First-principles data

With r2SCAN meta-GGA, we obtain for Pd₈Cu₂Ga in C2/m a states at the Fermi level of 0.85 per eV per atom. With r2SCAN meta-GGA, we obtain for La2RuZn2 in C2/m a states at the Fermi level of 0.64 per eV per atom. With r2SCAN meta-GGA, we obtain for BaPtSi in P2₁/c a states at the Fermi level of 0.37 per eV per atom. Calculations on HfZnGe2 in P4/nmm with r2SCAN meta-GGA yield a states at the Fermi level of 0.15 per eV per atom. Calculations on VRh5Pt6 in Immm with r2SCAN meta-GGA yield a states at the Fermi level of 1.20 per eV per atom. Calculations on Ag₃Zn₂Al₂ in P1̄ with r2SCAN meta-GGA yield a states at the Fermi level of 0.27 per eV per atom. Calculations on TiZn₁₆ in Cmcm with r2SCAN meta-GGA yield a states at the Fermi level of 0.24 per eV per atom. Calculations on La₂NiRh₃Sn₄ in P4̄m2 with r2SCAN meta-GGA yield a states at the Fermi level of 0.69 per eV per atom. With r2SCAN meta-GGA, we obtain for Sc9ZrIn2 in P4/mmm a states at the Fermi level of 0.78 per eV per atom. With r2SCAN meta-GGA, we obtain for PdCu3Au7 in P3m1 a states at the Fermi level of 0.31 per eV per atom. Calculations on Sr₂Pd₆SnP in R3̄m with r2SCAN meta-GGA yield a states at the Fermi level of 0.46 per eV per atom. With r2SCAN meta-GGA, we obtain for CaSc₂Ga₄ in Immm a states at the Fermi level of 0.60 per eV per atom. With r2SCAN meta-GGA, we obtain for Sc₃Zr₃CuTe₂ in P6̄2m a states at the Fermi level of 0.92 per eV per atom. Calculations on YPd₆Al in P4/mmm with r2SCAN meta-GGA yield a states at the Fermi level of 0.60 per eV per atom. Calculations on BaCaLa2Co in P4/mmm with r2SCAN meta-GGA yield a states at the Fermi level of 0.88 per eV per atom. With r2SCAN meta-GGA, we obtain for AgRhSe4 in P2/m a states at the Fermi level of 0.15 per eV per atom. With r2SCAN+rVV10, we obtain for La₅IrS₄ in I4/mmm a states at the Fermi level of 0.62 per eV per atom. With r2SCAN meta-GGA, we obtain for AuCu3-type YIn₃ a states at the Fermi level of 0.49 per eV per atom. Calculations on CoAgSn₄ in C2/c with r2SCAN meta-GGA yield a states at the Fermi level of 0.46 per eV per atom. With r2SCAN meta-GGA, we obtain for Sc₂Co₂CuZn₅ in P4/mbm a states at the Fermi level of 0.56 per eV per atom. With r2SCAN meta-GGA, we obtain for Pd₁₂GaSb₃ in P4/mmm a states at the Fermi level of 0.46 per eV per atom. With r2SCAN meta-GGA, we obtain for Y3MgSc3S8 in R-3m a states at the Fermi level of 0.29 per eV per atom. Calculations on SrPdAl₆ in P4/mmm with r2SCAN meta-GGA yield a states at the Fermi level of 0.24 per eV per atom. Calculations on Sc₄P₃ in I4̄3d with r2SCAN meta-GGA yield a states at the Fermi level of 0.92 per eV per atom.